{"formula": "BaV2F6", "sg": "P-31m", "xc": "r2SCAN+U", "average spin moment per V atom including induced moments [μB]": 3}
{"formula": "trigonal TlSrMnCl6", "sg": "No. 147", "xc": "HSE06", "calculated E_g^dir [eV]": 1.75, "calculated band gap with SOC [eV]": 1.65}